{"compound": "gaseous Bi(OMe)3", "method": "PBE0-D3(BJ)", "molecular dipole moment [D]": 0.54, "orbital energy of the HOMO [eV]": -7.61, "calculated HOMO–LUMO gap [eV]": 6.80, "zero-point energy (ZPE) [kJ mol⁻¹]": 326.5, "standard absolute molar entropy, 298 K [J/(mol K)]": 441, "ω of the strongest IR band (harmonic) [cm-1]": 1117}
{"compound": "gaseous IrHF4", "method": "PBE0-D3(BJ)", "remark": "spin-orbit coupling is treated only roughly; a ground state's spin is unsure", "molecular dipole moment [D]": 0.50, "orbital energy of the HOMO [eV]": -9.07, "calculated HOMO–LUMO gap [eV]": 2.80, "zero-point energy (ZPE) [kJ mol⁻¹]": 43.1, "standard absolute molar entropy, 298 K [J/(mol K)]": 344, "ω of the strongest IR band (harmonic) [cm-1]": 670}
{"compound": "gaseous RuH2(CO)4", "method": "PBE0-D3(BJ)", "molecular dipole moment [D]": 0.78, "orbital energy of the HOMO [eV]": -8.29, "calculated HOMO–LUMO gap [eV]": 7.05, "zero-point energy (ZPE) [kJ mol⁻¹]": 128.2, "standard absolute molar entropy, 298 K [J/(mol K)]": 413, "ω of the strongest IR band (harmonic) [cm-1]": 2150}
{"compound": "an isolated pair of neutral Ti and Pt atoms", "system": "lowest electronic state found, positive if the Pt end is positive", "method": "scalar-relativistic r2SCAN", "μ(R = 0.7 Å) [D]": -3.09, "μ(R = 0.8 Å) [D]": -2.73, "μ(R = 0.9 Å) [D]": -3.01, "μ(R = 1 Å) [D]": -3.48, "μ(R = 1.1 Å) [D]": -3.85, "μ(R = 1.2 Å) [D]": -4.00}
{"compound": "an isolated pair of neutral C and Ni atoms", "system": "lowest electronic state found, positive if the Ni end is positive", "method": "scalar-relativistic r2SCAN", "μ(R = 0.8 Å) [D]": -0.99, "μ(R = 0.9 Å) [D]": -0.69, "μ(R = 1 Å) [D]": -0.23, "μ(R = 1.1 Å) [D]": 0.33, "μ(R = 1.2 Å) [D]": -0.16, "μ(R = 1.3 Å) [D]": 0.55}
{"compound": "gaseous [AlH2(OtBu)]2", "method": "PBE0-D3(BJ)", "molecular dipole moment [D]": 0.00, "orbital energy of the HOMO [eV]": -7.30, "calculated HOMO–LUMO gap [eV]": 7.00, "zero-point energy (ZPE) [kJ mol⁻¹]": 742.8, "standard absolute molar entropy, 298 K [J/(mol K)]": 528, "ω of the strongest IR band (harmonic) [cm-1]": 724}
{"compound": "gaseous RuCp(dmpd)", "system": "name: (cyclopentadienyl)(2,4-dimethylpentadienyl)ruthenium", "method": "ωB97M-V without VV10//ωB97X-D3(BJ)", "dipole moment μ [D]": 1.28}
{"compound": "gaseous Mo(OSi(NH2)3)F5", "method": "ωB97X-D3(BJ)", "μ [D]": 6.13}